LAK run on Li3Pb intermetallic [Fm-3m] finished: mean density of states in a window of roughly ±0.4 eV centred on E_F = 0.281 states/eV per atom